When an N vacancy close to the Si3N4/GaN interface for the two polar orientations of GaN (a-Si3N4/GaN(000-1) N-face, interface 2, 1.4 Å into the a-Si3N4, site bonded to 3 Si) is calculated with hybrid DFT (HSE06) (remark: one site in one model; not converged with the cell's size; this method missed its lab check), the +1/-1 CTL relative to the GaN VBM is 2.75 eV, the EC − Et (+1/-1, GaN) is 0.46 eV, the +1/-1 trap level above the valence band edge of amorphous Si3N4 is 2.43 eV and the Ec − E(+1/-1), amorphous Si3N4 is 2.01 eV.
We ran r²SCAN-D4//PBE0-D3(BJ) on the gas-phase reaction [V(OH)4]2 → 2 V(OH)4 (remark: not checked against measurements; a ground state's spin is unsure) and found that its reaction enthalpy for dissociation at 298 K is 96.4 kJ/mol.
When one Fe atom on a free-standing trigonal-prismatic (1H) MoTe2 monolayer missing one Te atom from its upper face is calculated with r²SCAN+rVV10 (remark: this method missed its lab check), the maximum binding energy over all sites, relative to the free atom (positive = bound) is 4.31 eV, the ETS − E_free atom for penetration through the sheet is -1.43 eV, the energy at the most stable site relative to bulk Fe is 0.57 eV, the relative energy of the pass-through transition state (zero: Fe atom in its bulk) is 3.46 eV, the energy at the most stable site relative to an adatom on the pristine sheet is -2.77 eV and the transition-state energy of through-layer migration, adatom on the pristine layer as reference is 0.11 eV.
We ran ωB97M-V//ωB97X-D3(BJ) on the gas-phase ion-pair formation e⁻ + Mo(NtBu)2(NH2)2 → Mo(NtBu)2(NH2)⁺ + NH2⁻ + e⁻ (remark: not checked against measurements) and found that its thermodynamic energy threshold E_thr at 0 K is 9.60 eV.